DFT results

At the PBE+D3(BJ) level, rhombohedral ordered AlP0.5Sb0.5 in R3m, rhombohedral shows an electron effective mass m* of 0.17 m0.